[rev-vdW-DF2] NH3 adsorbed on Ru(0001) with a precoverage of 5.9 C2H5 nm⁻², 1.02 nm² cell: net Bader charge on the adsorbate = 0.12 e, work function change on adsorption = -0.35 eV, highest harmonic wavenumber of the adsorbate = 3445 cm-1